When HfI4 adsorbed on dried amorphous SiO2, with strained, exposed Si and 1.4 free OH per nm² (coverage 0.69 per nm², intact) is calculated with ωB97M-V//r2SCAN+rVV10 (remark: the same calculation in r2SCAN+rVV10 missed its lab check; one small patch, and a learned potential made the glass; the surface is metastable, as it has a lower form; at best metastable, as a reacted form is lower in r2SCAN+rVV10), the adsorption energy, defined as E(adsorbate/surface) − E(surface) − E(free adsorbate) is -1.33 eV. When HCOOH on fluorinated α-Al₂O₃(0001), bridging F density 15.3 × 10¹⁴ cm⁻² (associative (non-dissociative) adsorption at 0.73 nm⁻²) is calculated with r2SCAN+rVV10 (remark: not checked against measurements), the adsorption energy, defined as E(adsorbate/surface) − E(surface) − E(free adsorbate) is -0.28 eV. When adsorbed O₂ on a bare monoclinic HfO₂ (001) surface (associative (non-dissociative) adsorption at 0.95 nm⁻²) is calculated with rev-vdW-DF2//r2SCAN+rVV10 (remark: not checked against measurements; the surface is metastable, as it has a lower form), the adsorption energy, defined as E(adsorbate/surface) − E(surface) − E(free adsorbate) is -0.30 eV. When MoBr₄ adsorbed on the Mo(110) surface precovered with 23.2 × 10^14 B atoms/cm² (1.12 nm² of surface per periodic cell) is calculated with r2SCAN+rVV10//rev-vdW-DF2 (remark: the same calculation in rev-vdW-DF2 missed its lab check on clean surfaces), the energy of adsorption (negative = exothermic) is -0.69 eV. When AlMeCl2 adsorbed on Si(100)-(2×1), with one Cl on each dimer atom (associative (non-dissociative) adsorption at 0.85 nm⁻²) is calculated with rev-vdW-DF2//r2SCAN+rVV10 (remark: not checked against measurements; counts from the monomer, though the vapour can be largely dimers; at best metastable, as a reacted form is lower in r2SCAN+rVV10), the adsorption energy, defined as E(adsorbate/surface) − E(surface) − E(free adsorbate) is -0.38 eV. We ran ωB97M-V//r2SCAN+rVV10 on SiH₂Cl₂ adsorbed on the hydroxylated (0001) surface of wurtzite ZnO with 5.6 bridging OH per nm² (associative (non-dissociative) adsorption at 0.92 nm⁻²) (remark: not checked against measurements; the slab has an unscreened polarization field; at best metastable, as a reacted form is lower in r2SCAN+rVV10; a bond of the surface opens) and found that its adsorption energy, defined as E(adsorbate/surface) − E(surface) − E(free adsorbate) is -1.63 eV. When Ru(tmm)(CO)3 adsorbed on Ru(0001) precovered with 10.1 O per nm² (1.59 nm² cell, tmm: trimethylenemethane) is calculated with r2SCAN+rVV10//rev-vdW-DF2 (remark: the same calculation in rev-vdW-DF2 missed its lab check on clean surfaces), the energy of adsorption (negative = exothermic) is -2.04 eV. When atomic Cl adsorbed on Rh(111) precovered with 4.0 Cl per nm² (1.01 nm² cell) is calculated with RPBE//rev-vdW-DF2 (remark: the same calculation in rev-vdW-DF2 missed its lab check on clean surfaces), the energy of adsorption (negative = exothermic) is -2.56 eV and the coverage-induced change in adsorption energy from the clean surface (positive if weaker) is 0.39 eV. When SO₂ on H-terminated Si₀.₅Ge₀.₅(100)-(2×1), with one H per dimer atom (associative (non-dissociative) adsorption at 0.82 nm⁻²) is calculated with rev-vdW-DF2//r2SCAN+rVV10 (remark: not checked against measurements; one random arrangement of the alloy), the adsorption energy, defined as E(adsorbate/surface) − E(surface) − E(free adsorbate) is -0.23 eV. We ran HSE06-D3//r2SCAN+rVV10 on atomic O adsorbed on bare bixbyite Y2O3(111) (coverage 0.52 per nm²) (remark: not checked against measurements) and found that its adsorption energy, defined as E(adsorbate/surface) − E(surface) − E(free adsorbate) is -2.80 eV and its E(adsorbate/surface) − E(surface) − ½E(O₂) is -0.09 eV. We ran rev-vdW-DF2 on chd adsorbed on Si-terminated TiSi(210) (axes b < c < a) (chd: 1,3-cyclohexadiene) (remark: this method missed its lab check) and found that its energy of adsorption (negative = exothermic) is -1.23 eV and its ΔEf [CH₄(g)/H₂(g) reference] is 5.33 eV. We ran HSE06-D3//r2SCAN+rVV10 on EtI adsorbed on hydroxylated monoclinic ZrO2(-111), with 4.5 bridging OH per nm² (associative (non-dissociative) adsorption at 0.75 nm⁻²) (remark: not checked against measurements) and found that its adsorption energy, defined as E(adsorbate/surface) − E(surface) − E(free adsorbate) is -0.91 eV. We ran r2SCAN+rVV10 on HfCp(NMe2)3 adsorbed on β-Si3N4(0001) with 6.0 F and 6.0 NH per nm² (associative (non-dissociative) adsorption at 0.67 nm⁻²) (remark: not checked against measurements) and found that its adsorption energy, defined as E(adsorbate/surface) − E(surface) − E(free adsorbate) is -0.71 eV.